## tetragonal Fe₂CoNi (P4/mmm), (110)-oriented surface, thickness t = 4.1 Å
DFT-PBEsol results
net magnetization: 2.1 μB per atom